Computed values

compound  system  theory  remark  result
InGaZnO4 (amorphous, quench rate = 3 K/ps)  In atom (bonded to 5 O and 1 H; to 5 O without the defect; 2.44 Å from the defect) at an O vacancy holding one H (charge -1; as H on metal; the missing O was bonded to 1 In, 1 Ga and 2 Zn; nearest metals Ga at 1.7 Å, Zn at 1.9 Å, In at 2.4 Å, Zn at 2.5 Å and Ga at 3.5 Å)  r2SCAN  not checked against measurements; a learned potential made the glass; it may ionize in a larger cell; metals trap two of the electrons, and in HSE06 such forms are almost never as stable as charge +1; without the cell's charged background, about 0.2 eV higher per unit of positive charge; with the core hole its sign may differ  initial-state indium 1s core-electron binding energy minus its mean value in the film without defects 0.49 eV; initial-state chemical shift of the In 1s XPS binding energy from the same atom's defect-free value -0.02 eV
amorphous In-Ga-Zn-O (In:Ga:Zn = 3:1:2)  In atom (bonded to 5 O; 3.54 Å from the defect) at interstitial H (charge -1; as a hydroxyl; nearest metals Zn at 2.4 Å, Zn at 2.4 Å, Zn at 2.5 Å, In at 2.8 Å and In at 2.9 Å)  r2SCAN  not checked against measurements; a learned potential made the glass; metals trap two of the electrons, and in HSE06 such forms are almost never as stable as charge +1; without the cell's charged background, about 0.2 eV higher per unit of positive charge; with the core hole its sign may differ  initial-state indium 1s core-electron binding energy minus its mean value in the film without defects -0.08 eV; initial-state chemical shift of the In 1s XPS binding energy from the same atom's defect-free value 0.16 eV
amorphous In-Ga-Zn-O (In:Ga:Zn = 4:2:3)  In atom (bonded to 4 O; 3.39 Å from the defect) at an O vacancy holding one H (charge +1; as H on metal; the missing O was bonded to 2 In and 2 Zn; nearest metals In at 2.0 Å, Zn at 2.2 Å, In at 2.3 Å, Zn at 2.6 Å and In at 3.4 Å)  r2SCAN  not checked against measurements; a learned potential made the glass; without the cell's charged background, about 0.2 eV higher per unit of positive charge; with the core hole its sign may differ  initial-state indium 1s core-electron binding energy minus its mean value in the film without defects -0.20 eV; initial-state chemical shift of the In 1s XPS binding energy from the same atom's defect-free value 0.08 eV
amorphous In-Ga-Zn-O (In:Ga:Zn = 3:1:1)  In atom (bonded to 6 O; 3.72 Å from the defect) at an O vacancy (charge 0; the missing O was bonded to 3 In; nearest metals In at 1.7 Å, In at 1.8 Å, In at 2.2 Å, In at 3.2 Å and Ga at 3.6 Å)  r2SCAN  not checked against measurements; a learned potential made the glass; with the core hole its sign may differ  initial-state indium 1s core-electron binding energy minus its mean value in the film without defects -0.07 eV; initial-state chemical shift of the In 1s XPS binding energy from the same atom's defect-free value -0.01 eV
amorphous In-Ga-Zn-O (In:Ga:Zn = 2:1:1)  In atom (neighbours O at 2.16, 2.16, 2.22 and 2.34 Å; H at 1.74 Å; nearest metal In at 3.15 Å; 1.74 Å from the defect) at an O vacancy holding one H (charge +1; as H on metal; the missing O was bonded to 1 In and 2 Ga; nearest metals In at 1.9 Å, Ga at 2.4 Å, Ga at 2.7 Å, Zn at 3.2 Å and Zn at 3.3 Å)  r2SCAN  not checked against measurements; a learned potential made the glass; without the cell's charged background, about 0.2 eV higher per unit of positive charge; with the core hole its sign may differ  initial-state indium 1s core-electron binding energy minus its mean value in the film without defects 0.25 eV; initial-state chemical shift of the In 1s XPS binding energy from the same atom's defect-free value -0.04 eV
a-In-Ga-O (cation ratio In:Ga = 1:1)  In atom (bonded to 6 O; 2.92 Å from the defect) at an O vacancy holding two H (charge +2; as one H on metal and a hydroxyl; the missing O was bonded to 2 In and 1 Ga; nearest metals Ga at 1.9 Å, In at 2.3 Å, In at 2.3 Å, Ga at 3.6 Å and In at 3.7 Å)  r2SCAN  not checked against measurements; a learned potential made the glass; without the cell's charged background, about 0.2 eV higher per unit of positive charge; with the core hole its sign may differ  initial-state indium 1s core-electron binding energy minus its mean value in the film without defects 0.23 eV; initial-state chemical shift of the In 1s XPS binding energy from the same atom's defect-free value 0.47 eV
a-In-Ga-O (cation ratio In:Ga = 3:1)  In atom (bonded to 5 O; 3.69 Å from the defect) at an O vacancy holding one H (charge +1; as H on metal; the missing O was bonded to 2 In and 2 Ga; nearest metals Ga at 2.0 Å, In at 2.1 Å, Ga at 2.3 Å, In at 2.7 Å and Ga at 3.3 Å)  r2SCAN  not checked against measurements; a learned potential made the glass; without the cell's charged background, about 0.2 eV higher per unit of positive charge; with the core hole its sign may differ  initial-state indium 1s core-electron binding energy minus its mean value in the film without defects -0.04 eV; initial-state chemical shift of the In 1s XPS binding energy from the same atom's defect-free value 0.06 eV
amorphous In-Ga-Zn-O (In:Ga:Zn = 4:1:1)  In atom (neighbours O at 2.01, 2.11, 2.12, 2.20 and 2.25 Å; nearest metal In at 3.16 Å), pristine structure from quench run 1  r2SCAN  not checked against measurements; a learned potential made the glass  initial-state indium 1s core-electron binding energy minus its mean value in the film without defects 0.17 eV
a-In-Zn-O (cation ratio In:Zn = 1:1)  In atom (bonded to 6 O; 2.69 Å from the defect) at interstitial H (charge -1; as a hydroxyl; nearest metals Zn at 2.0 Å, In at 2.4 Å, In at 2.7 Å, In at 2.7 Å and In at 3.0 Å)  r2SCAN  not checked against measurements; a learned potential made the glass; metals trap two of the electrons, and in HSE06 such forms are almost never as stable as charge +1; without the cell's charged background, about 0.2 eV higher per unit of positive charge; with the core hole its sign may differ  initial-state indium 1s core-electron binding energy minus its mean value in the film without defects -0.76 eV; initial-state chemical shift of the In 1s XPS binding energy from the same atom's defect-free value 0.07 eV
a-In-Ga-O (cation ratio In:Ga = 2:1)  In atom (bonded to 6 O; 3.72 Å from the defect) at an O vacancy (charge 0; the missing O was bonded to 1 In and 2 Ga; nearest metals Ga at 2.0 Å, In at 2.1 Å, Ga at 2.3 Å, In at 2.4 Å and In at 3.2 Å)  r2SCAN  not checked against measurements; a learned potential made the glass; with the core hole its sign may differ  initial-state indium 1s core-electron binding energy minus its mean value in the film without defects 0.42 eV; initial-state chemical shift of the In 1s XPS binding energy from the same atom's defect-free value 0.04 eV
a-In-Zn-O (cation ratio In:Zn = 1:3)  In atom (bonded to 5 O; 3.87 Å from the defect) at an O vacancy holding one H (charge -1; as H on metal; the missing O was bonded to 2 In and 2 Zn; nearest metals Zn at 1.8 Å, In at 2.0 Å, In at 2.3 Å, Zn at 2.4 Å and Zn at 3.3 Å)  r2SCAN  not checked against measurements; a learned potential made the glass; it may ionize in a larger cell; metals trap two of the electrons, and in HSE06 such forms are almost never as stable as charge +1; without the cell's charged background, about 0.2 eV higher per unit of positive charge; with the core hole its sign may differ  initial-state indium 1s core-electron binding energy minus its mean value in the film without defects -0.19 eV; initial-state chemical shift of the In 1s XPS binding energy from the same atom's defect-free value -0.05 eV
amorphous In-Ga-Zn-O (In:Ga:Zn = 1:3:2)  In atom (bonded to 5 O; 3.98 Å from the defect) at an O vacancy holding two H (charge +2; as one H on metal and a hydroxyl; the missing O was bonded to 2 In, 1 Ga and 1 Zn; nearest metals Ga at 1.7 Å, In at 2.2 Å, Zn at 2.6 Å, In at 2.7 Å and Ga at 3.7 Å)  r2SCAN  not checked against measurements; a learned potential made the glass; without the cell's charged background, about 0.2 eV higher per unit of positive charge; with the core hole its sign may differ  initial-state indium 1s core-electron binding energy minus its mean value in the film without defects 0.36 eV; initial-state chemical shift of the In 1s XPS binding energy from the same atom's defect-free value 0.04 eV
amorphous In-Ga oxide (In:Ga = 1:5)  In atom (bonded to 6 O; 3.26 Å from the defect) at interstitial H (charge -1; as H on metal; nearest metals Ga at 1.7 Å, Ga at 1.8 Å, Ga at 2.3 Å, Ga at 2.8 Å and In at 3.3 Å)  r2SCAN  not checked against measurements; a learned potential made the glass; usually not the lowest form at this charge; without the cell's charged background, about 0.2 eV higher per unit of positive charge; with the core hole its sign may differ  initial-state indium 1s core-electron binding energy minus its mean value in the film without defects 0.13 eV; initial-state chemical shift of the In 1s XPS binding energy from the same atom's defect-free value 0.18 eV